Li2CdZnGa6As8 (100) (#25) by r2SCAN+rVV10 → surface energy 0.80 J/m²
Ge2Te3 (R-3m) by rev-vdW-DF2 → formation energy -0.03 eV per atom